Computed values

ordered PbSnSe$_{0.5}$S$_{0.5}$Te in Pm was studied in r2SCAN+rVV10+SOC, where its formation energy per atom equals -0.42 eV atom⁻¹. Within DFT-HSE06, VLa$_{2}$MgO$_{6}$ in R$\bar{3}$ is found to have a formation energy per atom of -3.21 eV atom⁻¹.